Computed values

r2SCAN predicts that YSi5 (P-3m1, #164) has an enthalpy of formation of -0.3 eV per atom. optB86b-vdW predicts that Be2PdCl6 (C2/m, #12) has an enthalpy of formation of -1.3 eV per atom. r2SCAN+rVV10 predicts that Ti3Se7 (P-1, #2) has an enthalpy of formation of -1.1 eV per atom. r2SCAN gives Ti4Mn3Al (R-3m) an enthalpy of formation of -0.2 eV per atom. r2SCAN gives Gd3Sc5O12 (Ia-3d, #230) an enthalpy of formation of -3.7 eV per atom. r2SCAN+rVV10 predicts that VSb3S6 (P2_1/m, #11) has an enthalpy of formation of -0.5 eV per atom. r2SCAN predicts that Ca2MoO4 (Fd-3m) has an enthalpy of formation of -2.6 eV per atom. r2SCAN gives Li2YSc6ZrV2N11 (Pm, #6) an enthalpy of formation of -1.8 eV per atom. r2SCAN+rVV10 predicts that Ni4Pd (R-3m, #166) has an enthalpy of formation of 0.1 eV per atom. r2SCAN predicts that La3Au5Si2 (P3m1, #156) has an enthalpy of formation of -0.8 eV per atom. r2SCAN gives kagome CoSn an enthalpy of formation of 0.1 eV per atom. Measurements on it find a formation enthalpy of -7 kcal/mol, or -0.152 eV/atom (298 K). r2SCAN+rVV10 predicts that Fr2Nd2MgCdPo6 (P3m1, #156) has an enthalpy of formation of -1.1 eV per atom.